Computed values

Crystal, System, Functional, Remark, Stable charge across the gap of 4H-SiC [e]
•C≡Si3 center with Br added close to the SiO2/4H-SiC{0001} interface, "distance from interface 2 1.0 Å, within 4H-SiC, (000-1) C-face in contact with SiO2", HISS, one site in one model; shallow levels aren't counted; a lower structure may be missing, 0.00